Calculated properties

Compound & Symmetry & Method & Imaginary part of the interband dielectric function at 0.5 eV & Imaginary part of the interband dielectric function at 0.75 eV & Imaginary part of the interband dielectric function at 1 eV & Imaginary part of the interband dielectric function at 1.25 eV & Imaginary part of the interband dielectric function at 1.5 eV & Imaginary part of the interband dielectric function at 2 eV \\
\hline
RhIr & P4/mmm & DFT (r2SCAN) & 125 & 69 & 51 & 45 & 44 & 37 \\